Within LDA, In3GaAl2P2As4 (space group P1) is found to have a harmonic average of the effective mass of holes over crystal directions of 0.139 m_0 and a ΔE_mix vs. Cm Ga2AlPAs2 and Cm In2AlPAs2 of 4.104 meV/atom. LaLuO3 (space group Pnma) (-2% uniaxial strain along [100]) was studied in r²SCAN, where its energy difference ΔE with respect to the unstrained lattice equals 3.625 meV/atom and its uniaxial stress (tension positive) equals -3.931 GPa. Within vdW-DF-C09, InAl4P4As (space group #160) is found to have a calculated band gap of 1.17 eV. Within SCAN, Ta3V2CN4 (space group P-6m2) is found to have a heat of formation of -1.07 eV/atom. Within HISS, RuCuAl2 (space group R3m) (on the lattice of AgCuAl2) is found to have a calculated band gap of 0.00 eV. AsCu3 (space group #221) (at p = 3 GPa) was studied in GGA-PBEsol, where its electronic density of states near the Fermi level (within about 0.2 eV) equals 0.274 states/eV per atom. Within PBEsol on HSE06 bands + SOC, GaAl2PAs2 (space group I-4m2) is found to have a basal-plane hole mobility at 300 K of 266.6 cm²/Vs, a μ_h,c (300 K) of 204.6 cm²/Vs, a mean μ_p within the strained plane at T = 300 K of 266.6 cm²/Vs and an out-of-plane hole mobility at 300 K (normal to the strain plane) of 204.6 cm²/Vs. Within r²SCAN, BaMgHg2Al2 (space group #164) (constrained to the BaMgAu2Al2 lattice) is found to have a softest optical mode frequency at q = 0 (negative if unstable) of 48.00 cm^-1.